Calculated properties

compound	symmetry	case	method	remark	result
Ni2Al3	P-3m1, No. 164	diffusion of interstitial O	r2SCAN meta-GGA	not checked against measurements; a lower path may have been missed; reaching this path from the most stable site may cost more	migration barrier for diffusion in three dimensions (without zero-point energy) 3.35 eV; migration barrier for diffusion in three dimensions (with zero-point energy) 3.36 eV
gaseous MnH(CO)3	-	name: tricarbonylhydridomanganese	B2GP-PLYP-D3(BJ)//ωB97X-D3(BJ)	not checked against measurements; a ground state's spin is unsure; spin-contaminated	vertical ionization energy 7.55 eV; adiabatic ionization energy 7.03 eV; vertical electron affinity 0.71 eV; adiabatic electron affinity 1.29 eV
clean Co(0001)	-	C atom (in C6H18N3Si; bonded to 3 H and N; one of 6 alike) of reacted SiH(NMe2)3 (split into C6H18N3Si (on Co) and H (on Co)), surface coverage 1.19 nm⁻²	r²SCAN ΔSCF on r²SCAN+rVV10 geometries	not checked against measurements; other products may be lower; the hole is probably overscreened in this small cell; a charge-transfer final state, so the main line may lie higher	core-level C 1s binding-energy shift (relative to C bonded to 3 H and N in gaseous SiH(NMe2)3, after adding the adsorbate-free surface's work function) 0.24 eV; final-state (screening) part of the C 1s shift (relative to C bonded to 3 H and N in gaseous SiH(NMe2)3, after adding the adsorbate-free surface's work function) -1.46 eV
w-CoO(0001) with a bridging OH density of 5.7 × 10¹⁴ cm⁻² (Co native oxide model)	-	reaction OH* + BuPO3H2 → O2P(OH)Bu* + H2O (BuPO3H2 = butylphosphonic acid), supercell area 1.40 nm², p_gas = 10 Pa	transition-state theory on HSE06-D3(BJ)//r²SCAN+rVV10	r2SCAN+rVV10 missed its lab check on sticking probabilities; an upper limit; no saddle was found; with estimated vibrations	log10 of the net rate per site in s⁻¹, ignoring competing reactions (150 °C) 4.3; log10 of the net rate per site in s⁻¹, ignoring competing reactions (250 °C) 4.3; log10 of the net rate per site in s⁻¹, ignoring competing reactions (350 °C) 4.3; log10 of the net rate per site in s⁻¹, ignoring competing reactions (450 °C) 4.2
defect complex of an oxygen vacancy and an added hydrogen atom near the a-HfO2/a-InGa3Zn2O8 heterointerface	-	0.7 Å deep in a-InGa3Zn2O8, measured from interface 1	HSE06 hybrid DFT	one site in one model; a nearby site is lower; a lower state of another sort isn't counted; a lower structure may be missing; the passivant doesn't stay bonded at the defect; its depth differs with its charge; not checked against measurements	passivation reaction energy (negative if exothermic) exchanging atoms with H2 molecules (Fermi level at mid-gap of amorphous InGa3Zn2O8) -2.23 eV
amorphous 1:2:1 indium-gallium-zinc oxide	-	In atom (bonded to 5 O; 3.61 Å from the defect) at an O vacancy (charge +2; the missing O was bonded to 2 Ga and 1 Zn; nearest metals Zn at 2.2 Å, Ga at 2.3 Å, Ga at 2.6 Å, Zn at 3.3 Å and Zn at 3.5 Å)	LAK on r²SCAN geometries	such values missed their lab check, which had only other elements; a learned potential made the glass	quadrupole coupling C_Q of ¹¹⁵In 306 MHz
Cu	Fm-3m	cleavage through a sheet of interstitial H in the (110) plane, 2.77 H per nm² or 1 per 4 primitive cells of the plane, neutral cell, cut between atomic planes 1.26 Å apart	r2SCAN meta-GGA	not checked against measurements	change in the rigid work of separation per H atom (from the pure crystal's) -0.51 eV; peak traction (in rigid separation) 21.5 GPa; relative change in the peak traction (from the pure crystal's) -5.0 %
initially bare anatase TiO2(101) surface at an adsorbed HBr coverage of 5.2 nm⁻²	-	removal of one surface atom as H2O(g), 1.16 nm² supercell	r²SCAN+rVV10	not checked against measurements; an upper bound	removal energy (at the easiest site found, with any ligands taken from the surface) 1.70 eV